First-principles data

crystal	case	method	work function [eV]
NbRu3	slab model of the (0001) surface, about 9 Å thick	r²SCAN	4.5